r2SCAN predicts that GeAs (space group I4mm) has a density of states at the Fermi level of 0.24 per eV per atom. r2SCAN predicts that Li2Mg6Pd (space group P-3m1) has a density of states at the Fermi level of 0.32 per eV per atom. r2SCAN gives Ta5Tc3 (space group P4/mmm) a density of states at the Fermi level of 0.29 per eV per atom. r2SCAN gives Au3Ca3Pd (space group C2/m) a density of states at the Fermi level of 0.32 per eV per atom. r2SCAN gives YSc3Ag2 (space group Pmc21) a density of states at the Fermi level of 0.71 per eV per atom. r2SCAN predicts that Mn4TaTi (space group F-43m) has a density of states at the Fermi level of 0.88 per eV per atom. r2SCAN predicts that Se2SnTa (space group C2) has a density of states at the Fermi level of 0.35 per eV per atom. r2SCAN gives Be7Rh5 (space group Immm) a density of states at the Fermi level of 0.22 per eV per atom. r2SCAN gives Pt3Ta (space group P21/m) a density of states at the Fermi level of 0.32 per eV per atom. r²SCAN+U gives CrGaO6Sn (space group P42nm) a density of states at the Fermi level of 0.028 per eV per atom. r2SCAN predicts that Mo3C2 (space group R-3c) has a density of states at the Fermi level of 0.75 per eV per atom. r2SCAN gives Pd6SnY2 (space group P-3m1) a density of states at the Fermi level of 0.42 per eV per atom. r²SCAN+rVV10 gives PtSe5V (space group Cmcm) a density of states at the Fermi level of 0.21 per eV per atom. r2SCAN gives Fe2Ni3Rh4 (space group C2/m) a density of states at the Fermi level of 0.87 per eV per atom. r²SCAN+rVV10 gives Ba2S4SrY (space group P2/m) a density of states at the Fermi level of 0.23 per eV per atom. r2SCAN gives AsCoNSr2 (space group P4/mmm) a density of states at the Fermi level of 0.63 per eV per atom. r2SCAN gives Cu3PdZn4 (space group P4/mmm) a density of states at the Fermi level of 0.27 per eV per atom. r2SCAN predicts that GaInV6 (space group Pm-3) has a density of states at the Fermi level of 0.66 per eV per atom. r2SCAN gives Ag4Ca2Mg3 (space group Cmce) a density of states at the Fermi level of 0.47 per eV per atom. r2SCAN predicts that AuCaScZn (space group P4mm) has a density of states at the Fermi level of 0.57 per eV per atom. r²SCAN+rVV10 predicts that Au2Bi6Pd (space group P21/c) has a density of states at the Fermi level of 0.48 per eV per atom. r2SCAN predicts that NdPPd (space group P63/mmc) has a density of states at the Fermi level of 0.30 per eV per atom. r2SCAN gives As2Rh2Sr (space group P21/c) a density of states at the Fermi level of 0.32 per eV per atom. r2SCAN gives AgAs2Tb (space group Pnma) a density of states at the Fermi level of 0.12 per eV per atom.